First-principles data

Compound; Space group; Case; Method; Remark; Result
amorphous Al2O3 with 7.2 OH groups/nm²; -; "surface O atom (bonded to H and 2 Al; accepting an H bond from O, donating an H bond to F; 2.4 Å below the adsorbate-free surface's top heavy atom) beside reacted MoF6 (split into F5MoO (with O from the slab, with no bond to the surface) and F (on Al)), adsorbed at a surface density of 0.90 × 10¹⁴ per cm²"; r²SCAN ΔSCF on r²SCAN+rVV10 geometries; "its lab check passed, but had no case like this; one small patch, and a learned potential made the glass; the surface is metastable, as it has a lower form; includes a rearrangement of the slab; other products may be lower"; "O 1s BE (vs. E_vac of the adsorbate-free surface, one-point calibration to experiment) 538.61 eV; O 1s chemical shift referenced to the substrate's own O 1s line 2.58 eV; initial-state contribution to the substrate-referenced oxygen 1s binding-energy shift 2.06 eV; O 1s core-level shift from the substrate line (final-state part only) 0.52 eV"
RuCp2 adsorbed on diamond(100)-(2×1), with one H on each dimer atom; -; coverage 0.99 per nm², intact; r²SCAN+rVV10; not checked against measurements; E_slab+ads − E_slab − E_ads,free -0.48 eV
InGaZnO4; P2/m; Zn on Ga's site, with its cations ordered, in its lowest form at each charge; HSE06; not checked against measurements; "(1+/0) thermodynamic transition level above the valence band edge 0.08 eV; dε(+1/0)/dP, referenced to the VBM -21 meV/GPa; pressure coefficient of the energy separation from the (+1/0) level up to the CBM 44 meV/GPa"
interstitial Cu at the Σ13 (510)[001] symmetric tilt grain boundary in diamond-cubic Si; -; most stable site, charge +1, one solute atom per 1.51 nm²; r2SCAN; no finite-size charge correction; "distance between the copper solute and its closest silicon neighbor 2.31 Å; Voronoi atomic volume of segregated Cu 18.7 Å³"
step in which adsorbed CCHCHCHC(C)O and adsorbed O react to give adsorbed CCHCHCC(C)O and adsorbed OH on Ir(211); -; -; optB88-vdW//rev-vdW-DF2; not checked against measurements; energy of reaction with all species adsorbed separately 0.19 eV
pristine Ru(0001); -; "tricarbonyl(trimethylenemethane)ruthenium adsorbed on a full inhibitor layer of butylamine (bound by BuNH2 → C4H10N* + ½ H2; 2.5 per nm²), lateral cell area: 1.57 nm²"; transition-state theory on optB88-vdW//r²SCAN+rVV10; "not checked against measurements; it binds more strongly between the inhibitors; with estimated vibrations"; "Arrhenius desorption activation energy of the intact molecule at 250 °C 0.69 eV; 150 °C rate constant for desorption as the intact molecule, as log10(k/s⁻¹) 9.3; 250 °C rate constant for desorption as the intact molecule, as log10(k/s⁻¹) 10.9; 350 °C rate constant for desorption as the intact molecule, as log10(k/s⁻¹) 11.9"
the gas-phase dissociative ionization e⁻ + GaMe(nBu) → GaMe + nBu⁺ (rearranged) + 2 e⁻; -; -; B2GP-PLYP-D3(BJ)//ωB97X-D3(BJ); not checked against measurements; thermochemical threshold E_th(0 K) 8.29 eV
cubic Y2O3; -; platinum in an interstitial position; DD-RSH-CAM; "a lower state may be missing; spin-orbit coupling matters here, and is left out; less sure for a partly filled d or f shell; the host's gap may be too wide; this method missed its lab check"; "(4+/2+) thermodynamic transition level above the valence band edge 2.51 eV; (4+/2+) thermodynamic transition level below the conduction band edge 4.57 eV; (2+/0) thermodynamic transition level above the valence band edge 3.42 eV; (2+/0) thermodynamic transition level below the conduction band edge 3.66 eV; (0/2−) thermodynamic transition level above the valence band edge 5.12 eV; (0/2−) thermodynamic transition level below the conduction band edge 1.96 eV"
bare Cu(111); -; "reaction AlMe3 → AlMe2* + Me* (AlMe3 = trimethylaluminium) at a full inhibitor layer of butanethiol (bound by BuSH → C4H9S* + ½ H2; 6.1 per nm²), 1.48 nm² cell"; r²SCAN+rVV10; "not checked against measurements; the inhibitors move aside, over an unknown barrier"; final-state energy with products adsorbed, relative to reactants at infinite separation 2.59 eV
gas-phase reaction Pt(CH3)3Cp → Pt(CH3)2Cp + CH3; -; -; r²SCAN+rVV10//PBE0-D3(BJ); not checked against measurements; ΔH_rxn at 298 K 203.6 kJ mol⁻¹
α-cristobalite SiO2(101) with 4.9 single silanols per nm²; -; "reaction Hf-O-H* + SiMe3(NMe2) → Hf-O-SiMe3* + HNMe2 (next cycle's ligand exchange; following O-H* + HfCl4 → O-HfCl3* + HCl and then O-HfCl3* + H2O → O-HfCl2(OH)* + HCl and then O-HfCl2(OH)* + H2O → O-HfCl(OH)2* + HCl and then O-HfCl(OH)2* + H2O → O-Hf(OH)3* + HCl; the grafted Hf is bonded to one O and one OH of the surface), 1.63 nm² cell"; r²SCAN+rVV10; -; "Bader charge on the reacting O atom in the transition state -1.25 e; Bader charge on the reacting H atom in the transition state 0.48 e; Bader charge on the reacting Si atom in the transition state 2.97 e; Bader charge on the reacting N atom in the transition state -1.34 e"
Al; Fm-3m; Ti-S pair (Ti on Al's site and S off-centre on a vacant Al site), 108-site supercell; r2SCAN; "not checked against measurements; may include binding to the vacancy beside S; the interaction reaches far, so further shells and periodic images may matter; only an order of magnitude, with no vibrational entropy"; "base-10 logarithm of the mass-action constant for pair formation at 100 °C (dilute solution, concentrations per host atom) 4.0; base-10 logarithm of the mass-action constant for pair formation at 400 °C (dilute solution, concentrations per host atom) 2.7"